{"compound": "clean Ir(111) surface", "system": "band of the antisymmetric Ga-C stretch of CH3 bonded to Ga (one mode per cell) at the reacting site after the step GaMe3 → GaMe2* + Me*, slab model with a cell area of 1.0 nm²", "method": "PBEsol", "remark": "the product may have lower forms", "mean internuclear distance r of the bonds taking part in the stretch [angstrom]": 1.984}
{"compound": "otherwise bare AlAs(110)", "system": "reaction Al(CH3)2* → AlCH3* + CH3* (decomposition of an adsorbed fragment; the group's CH3 moves to a surface Al atom that is bonded to its site, and its Al atom bonds to a surface As atom that is two bonds from its site) at two bonded surface atoms (Al-CH3 and As-Al(CH3)2), 1.36 nm² simulation cell", "method": "rev-vdW-DF2//r2SCAN+rVV10", "remark": "not checked against measurements; the surface rearranged as it relaxed", "net energy change on reaction, ΔE [eV]": 0.03, "reaction energy into the product at the optimal site identified [eV]": -0.07}
{"compound": "amorphous mixed oxide of indium, gallium and zinc in the atomic proportions 3:1:1", "system": "In atom (bonded to 5 O; 3.98 Å from the defect) at interstitial H (charge -1; as H on metal; nearest metals Zn at 1.6 Å, In at 2.0 Å, In at 2.7 Å, Ga at 3.1 Å and In at 3.4 Å)", "method": "r2SCAN", "remark": "such values missed their lab check, which had only other elements; a learned potential made the glass; usually not the lowest form at this charge", "¹¹⁵In nuclear quadrupole coupling constant (C_Q) [MHz]": 318, "electric-field-gradient (EFG) asymmetry η": 0.41}
{"compound": "reaction Cu(P(CH3)3)(acac)(g) + 3 Al(C2H5)3(g) → CuAl2(s) + Al(C2H5)2(acac)(g) + P(CH3)3(g) + 7/2 C2H4(g) + 7/2 C2H6(g)", "system": "acac: acetylacetonate", "method": "ωB97M(2) with measured sublimation enthalpies and rev-vdW-DF2's formation energy of the solid", "remark": "the same calculation in ωB97M-V missed its lab check", "ΔH(298 K) of reaction [eV]": -1.96}
{"compound": "Ni(CH2CHCH2)* scission to Ni(CH2CCH2)* + H* over Ni-terminated δ-phase Ni2Si (100) (lattice axes b < a < c) carrying 8.6 preadsorbed SiCl per nm²", "system": "periodic surface cell of 1.05 square nanometres", "method": "optB88-vdW//rev-vdW-DF2", "remark": "the same calculation in rev-vdW-DF2 missed its lab check on clean surfaces' barriers; the layer rearranges into a lower form than its reference; the layer has a lower arrangement that the search missed; counts from the reactant's rearranged layer; the top may be too high, as its layer is in a higher form than the reactant's; a lower path may have been missed; no saddle, and the path may rise further", "energy of the highest point on the proposed path relative to the adsorbed reactant [eV]": 3.46}
{"compound": "tetragonal GeO2", "system": "W(i) migration, path: the lowest for long-range travel along one line, charge +3", "method": "PBEsol", "remark": "not checked against measurements", "migration barrier [eV]": 2.41}
{"compound": "Si vacancy near the interface of nitrided SiO2 on Si(110)", "system": "8.4 Å into the Si from interface 1, Si coordination 4", "method": "r2SCAN", "remark": "one site in one model; one charge is only metastable; the same calculation in HSE06 missed its lab check", "Fermi energy relative to the Si VBM at which charge states +2 and +1 are equally stable [eV]": -0.23, "Fermi energy relative to the Si VBM at which charge states +1 and 0 are equally stable [eV]": -0.01}
{"compound": "HfZrO4", "space_group": "Pc", "system": "C on O's site next to Mg on Hf's site, polar orthorhombic phase, Hf and Zr in alternate (001) planes, charge +1, spin 1/2, on the O site with 2 Hf and 1 Zr at a mean 2.11 Å, about C1 symmetry, nucleus: C with 2 O at 1.38 to 1.41 Å, 1 Mg at 2.23 Å and 1 Hf at 2.26 Å, part of the defect and with the most spin", "method": "PBEsol on HSE06 geometries", "remark": "this charge is never the stable one", "¹³C isotropic hyperfine parameter a_iso [MHz]": 43.9, "dipolar part of the ¹³C hyperfine interaction, (A∥ − A_iso)/2 [MHz]": 51.3, "∫(ρ↑ − ρ↓) dV over the atom's Voronoi cell [electrons]": 0.489}